First-principles data

H_i in amorphous InGaZnO4 with a low mass density of 5.53 g/cm³, q = +1, H attached to an O that binds In at 2.06 Å and 2.10 Å, with the second-nearest O 1.81 Å from H
functional: DFT (r2SCAN)
remark: a learned potential made the glass; this method's wavenumbers just missed their lab check
harmonic ν(O-H): 3270 cm⁻¹
O-H bond length: 0.988 angstrom
H Bader charge: 0.63 e